Simulation summary

Within r2SCAN, of the electrons alone, at long wavelengths, KTlSe [P4/nmm, tetragonal] is found to have a refractive index of 2.419 and a birefringence δ of 0.022.
TiNb2Mo [F-43m, cubic] was studied in PBEsol with the coupling to phonons, where its electronic specific heat coefficient γ equals 32.26 mJ/(mol K²).
Mn2O3 (manganic oxide) [R-3, rhombohedral] was studied in HSE06, where its magnetic moment equals 0.00 μB/atom.
CaPtSn [Pnma, orthorhombic] (element: Sn) was studied in PBEsol, harmonic, where its PBEsol rms displacement of Sn along one axis at 298 K equals 0.088 Å.
Rh3Pb7 [Im-3m] was studied in a learned potential, at 300 K with vibrations, on a structure that the potential relaxed and DFT didn't, where its mean atomic volume at T = 300 K from a machine-learned force field with lattice vibrations equals 22.97 Å³/atom.
Cu6P2S [Immm, orthorhombic] was studied in PBEsol, at 300 K with vibrations, where its V(300 K) from PBEsol including phonons equals 13.69 Å³/atom.
Within G0W0@r2SCAN, K2NaInP2 [Ibam] is found to have a minimum direct G0W0 band gap (r2SCAN starting point) of 2.23 eV and a minimum direct gap minus fundamental gap from G0W0 on top of r2SCAN of 0.00 eV.
KSbS2 [C2/c, monoclinic] was studied in PBE, where its largest principal effective mass of holes equals 2.34 m_0, its hole density-of-states effective mass equals 1.36 m_0, its energy separation between the highest and second-highest valence bands at the VBM k-point equals 0.52 eV, its minimum energy spacing between the highest and second-highest valence bands near the band edge equals 0.45 eV and its maximum electron or hole effective mass over all directions equals 4.08 m_0.
RbBi2F7 [Cmm2, orthorhombic] was studied in r2SCAN, where its largest principal effective mass of holes equals 3.42 m_0, its energy separation between the highest and second-highest valence bands at the VBM k-point equals 0.54 eV, its minimum interband spacing to the next-higher band over near-edge electron states equals 1.55 eV, its minimum energy spacing between the highest and second-highest valence bands near the band edge equals 0.20 eV, its average effective mass of the heavier carrier equals 1.81 m_0 and its heavier-to-lighter carrier mean effective mass ratio equals 2.14.
Within HSE06, Pb5Ta4O15 [C2] is found to have a computed E_g^dir of 4.27 eV, a computed fundamental gap including spin–orbit effects of 4.00 eV, a density ρ of 9.93 g cm⁻³ and a formation energy with respect to competing phases of 49 meV atom⁻¹.
Within Boltzmann equation in PET-MAD, on a structure that the potential relaxed and DFT didn't, Sr6PbSI12 [R-3, rhombohedral] (temperature: 300) is found to have a coherence (tunnelling) conductivity normalised to total κ_L at 300 K (BTE, MLIP force constants) of 20 %, a relative contribution of four-phonon processes to the scattering of heat-carrying modes at 300 K, from the Boltzmann transport equation with a machine-learned potential of 17 % and a phonon mean free path at which the normalized cumulative κ_L reaches 0.5 (BTE with an MLFF, T = 300 K) of 29.1 nm.
Rh2H3 [P-4m2, tetragonal] was studied in PBEsol, where its electron-phonon-coupling-weighted log-average phonon energy equals 14.6 meV, its intrinsic London penetration depth equals 48 nm, its clean-limit coherence length equals 296 nm, its superconducting gap variation over the Fermi surface equals 72 % and its twice the first moment of the Eliashberg function α²F(ω) equals 1677 meV².